At the r2SCAN meta-GGA level, Ca$_{3}$P$_{4}$Zn$_{2}$ (C2/m) shows a vib. free energy (50 K) of 36 meV per atom, a vib. free energy (100 K) of 34 meV per atom, a vib. free energy (200 K) of 18 meV per atom, a vib. free energy (298 K) of -8 meV per atom, a vib. free energy (600 K) of -129 meV per atom and a vib. free energy (1000 K) of -349 meV per atom.
At the r2SCAN meta-GGA level, BaO$_{13}$Ti$_{6}$ (P$\bar{1}$) shows a vib. free energy (50 K) of 70 meV per atom, a vib. free energy (100 K) of 69 meV per atom, a vib. free energy (200 K) of 61 meV per atom, a vib. free energy (298 K) of 46 meV per atom, a vib. free energy (600 K) of -34 meV per atom and a vib. free energy (1000 K) of -196 meV per atom.
According to r2SCAN meta-GGA, MgCu2-type W$_{2}$Zr has a vib. free energy (50 K) of 29 meV per atom, a vib. free energy (100 K) of 26 meV per atom, a vib. free energy (200 K) of 8 meV per atom, a vib. free energy (298 K) of -21 meV per atom, a vib. free energy (600 K) of -154 meV per atom and a vib. free energy (1000 K) of -390 meV per atom.
According to r2SCAN meta-GGA, Cs$_{2}$HgPb (Cmcm) has a vib. free energy (50 K) of 4 meV per atom, a vib. free energy (100 K) of -12 meV per atom, a vib. free energy (200 K) of -61 meV per atom, a vib. free energy (298 K) of -122 meV per atom, a vib. free energy (600 K) of -355 meV per atom and a vib. free energy (1000 K) of -724 meV per atom.
At the r2SCAN meta-GGA level, BaO$_{6}$TeV (P$\bar{3}$1c) shows a vib. free energy (50 K) of 68 meV per atom, a vib. free energy (100 K) of 66 meV per atom, a vib. free energy (200 K) of 56 meV per atom, a vib. free energy (298 K) of 38 meV per atom, a vib. free energy (600 K) of -51 meV per atom and a vib. free energy (1000 K) of -224 meV per atom.
At the r2SCAN meta-GGA level, MgO$_{6}$TeZn$_{2}$ (C2/c) shows a vib. free energy (50 K) of 71 meV per atom, a vib. free energy (100 K) of 70 meV per atom, a vib. free energy (200 K) of 62 meV per atom, a vib. free energy (298 K) of 47 meV per atom, a vib. free energy (600 K) of -34 meV per atom and a vib. free energy (1000 K) of -196 meV per atom.
At the r2SCAN+rVV10 level, RhS2O6F2 (P-1) shows a vib. free energy (50 K) of 91 meV per atom, a vib. free energy (100 K) of 88 meV per atom, a vib. free energy (200 K) of 77 meV per atom, a vib. free energy (298 K) of 60 meV per atom, a vib. free energy (600 K) of -24 meV per atom and a vib. free energy (1000 K) of -186 meV per atom.
According to r2SCAN meta-GGA, Ga$_{4}$In$_{2}$O$_{9}$ (P$\bar{3}$c1) has a vib. free energy (50 K) of 67 meV per atom, a vib. free energy (100 K) of 66 meV per atom, a vib. free energy (200 K) of 58 meV per atom, a vib. free energy (298 K) of 43 meV per atom, a vib. free energy (600 K) of -39 meV per atom and a vib. free energy (1000 K) of -204 meV per atom.
At the r2SCAN meta-GGA level, Mg3MnNi2 (Fd-3m) shows a vib. free energy (50 K) of 38 meV per atom, a vib. free energy (100 K) of 36 meV per atom, a vib. free energy (200 K) of 22 meV per atom, a vib. free energy (298 K) of -2 meV per atom, a vib. free energy (600 K) of -118 meV per atom and a vib. free energy (1000 K) of -330 meV per atom.
According to r2SCAN+rVV10, ZnS$_{2}$O$_{6}$·6H$_{2}$O (P$\bar{1}$) has a vib. free energy (50 K) of 184 meV per atom, a vib. free energy (100 K) of 183 meV per atom, a vib. free energy (200 K) of 174 meV per atom, a vib. free energy (298 K) of 161 meV per atom, a vib. free energy (600 K) of 94 meV per atom and a vib. free energy (1000 K) of -37 meV per atom.
According to r2SCAN meta-GGA, alpha-S$_{3}$Tb$_{2}$ has a vib. free energy (50 K) of 34 meV per atom, a vib. free energy (100 K) of 31 meV per atom, a vib. free energy (200 K) of 14 meV per atom, a vib. free energy (298 K) of -14 meV per atom, a vib. free energy (600 K) of -141 meV per atom and a vib. free energy (1000 K) of -369 meV per atom.
According to r2SCAN meta-GGA, Bi$_{4}$MgO$_{9}$ (P2/c) has a vib. free energy (50 K) of 55 meV per atom, a vib. free energy (100 K) of 52 meV per atom, a vib. free energy (200 K) of 39 meV per atom, a vib. free energy (298 K) of 18 meV per atom, a vib. free energy (600 K) of -86 meV per atom and a vib. free energy (1000 K) of -280 meV per atom.
At the r2SCAN meta-GGA level, Ba3Sc2MoO9 (P-3m1) shows a vib. free energy (50 K) of 56 meV per atom, a vib. free energy (100 K) of 54 meV per atom, a vib. free energy (200 K) of 43 meV per atom, a vib. free energy (298 K) of 23 meV per atom, a vib. free energy (600 K) of -76 meV per atom and a vib. free energy (1000 K) of -264 meV per atom.
According to r2SCAN+rVV10, Ba$_{2}$IP$_{7}$ (P2$_{1}$/m) has a vib. free energy (50 K) of 40 meV per atom, a vib. free energy (100 K) of 35 meV per atom, a vib. free energy (200 K) of 16 meV per atom, a vib. free energy (298 K) of -13 meV per atom, a vib. free energy (600 K) of -142 meV per atom and a vib. free energy (1000 K) of -371 meV per atom.
According to r2SCAN+rVV10, Br$_{2}$Po$_{2}$Th (C2/m) has a vib. free energy (50 K) of 14 meV per atom, a vib. free energy (100 K) of 5 meV per atom, a vib. free energy (200 K) of -29 meV per atom, a vib. free energy (298 K) of -75 meV per atom, a vib. free energy (600 K) of -261 meV per atom and a vib. free energy (1000 K) of -567 meV per atom.
At the r2SCAN meta-GGA level, NaScP2S6 (Fdd2) shows a vib. free energy (50 K) of 48 meV per atom, a vib. free energy (100 K) of 45 meV per atom, a vib. free energy (200 K) of 30 meV per atom, a vib. free energy (298 K) of 6 meV per atom, a vib. free energy (600 K) of -107 meV per atom and a vib. free energy (1000 K) of -314 meV per atom.
At the r2SCAN+U level, Zn3Mn9O16 (P-4m2) shows a vib. free energy (50 K) of 67 meV per atom, a vib. free energy (100 K) of 66 meV per atom, a vib. free energy (200 K) of 58 meV per atom, a vib. free energy (298 K) of 43 meV per atom, a vib. free energy (600 K) of -38 meV per atom and a vib. free energy (1000 K) of -202 meV per atom.
According to r2SCAN meta-GGA, MoO$_{7}$Te$_{2}$ (P2$_{1}$/c) has a vib. free energy (50 K) of 68 meV per atom, a vib. free energy (100 K) of 66 meV per atom, a vib. free energy (200 K) of 55 meV per atom, a vib. free energy (298 K) of 36 meV per atom, a vib. free energy (600 K) of -57 meV per atom and a vib. free energy (1000 K) of -234 meV per atom.
According to r2SCAN meta-GGA, thiospinel CuS$_{4}$Ti$_{2}$ (Fd$\bar{3}$m) has a vib. free energy (50 K) of 42 meV per atom, a vib. free energy (100 K) of 39 meV per atom, a vib. free energy (200 K) of 26 meV per atom, a vib. free energy (298 K) of 2 meV per atom, a vib. free energy (600 K) of -110 meV per atom and a vib. free energy (1000 K) of -318 meV per atom.
According to r2SCAN meta-GGA, In$_{6}$O$_{9}$PtSi$_{2}$ (Fm$\bar{3}$m) has a vib. free energy (50 K) of 63 meV per atom, a vib. free energy (100 K) of 60 meV per atom, a vib. free energy (200 K) of 48 meV per atom, a vib. free energy (298 K) of 28 meV per atom, a vib. free energy (600 K) of -70 meV per atom and a vib. free energy (1000 K) of -255 meV per atom.
At the r2SCAN meta-GGA level, P$_{3}$Ru (P$\bar{1}$) shows a vib. free energy (50 K) of 60 meV per atom, a vib. free energy (100 K) of 60 meV per atom, a vib. free energy (200 K) of 52 meV per atom, a vib. free energy (298 K) of 37 meV per atom, a vib. free energy (600 K) of -46 meV per atom and a vib. free energy (1000 K) of -214 meV per atom.
According to r2SCAN meta-GGA, AuS$_{4}$V$_{2}$ (Imm2) has a vib. free energy (50 K) of 48 meV per atom, a vib. free energy (100 K) of 46 meV per atom, a vib. free energy (200 K) of 33 meV per atom, a vib. free energy (298 K) of 11 meV per atom, a vib. free energy (600 K) of -95 meV per atom and a vib. free energy (1000 K) of -294 meV per atom.
According to r2SCAN meta-GGA, AgScP2O7 (P21/c) has a vib. free energy (50 K) of 88 meV per atom, a vib. free energy (100 K) of 85 meV per atom, a vib. free energy (200 K) of 75 meV per atom, a vib. free energy (298 K) of 59 meV per atom, a vib. free energy (600 K) of -24 meV per atom and a vib. free energy (1000 K) of -186 meV per atom.
According to r2SCAN meta-GGA, Ir$_{2}$P (Fm$\bar{3}$m) has a vib. free energy (50 K) of 38 meV per atom, a vib. free energy (100 K) of 34 meV per atom, a vib. free energy (200 K) of 18 meV per atom, a vib. free energy (298 K) of -9 meV per atom, a vib. free energy (600 K) of -133 meV per atom and a vib. free energy (1000 K) of -356 meV per atom.